Simulation summary

[HSE06 hybrid DFT] GeSiC (Ima2), under an applied pressure of 3 GPa: cell volume per atom = 13.1 Å3/atom
[DFT (PBEsol)] Ti₃TaO₈ (R-3): cell volume per atom = 9.8 Å3/atom
[SevenNet-0 (machine-learned potential)] Mg₄RbSb₃ (P4/mmm), ε_[001] = -0.5%, uniaxial: cell volume per atom = 32.0 Å3/atom
[r2SCAN+rVV10] Mo₃ZrS₂Te₆ (P3m1): cell volume per atom = 24.5 Å3/atom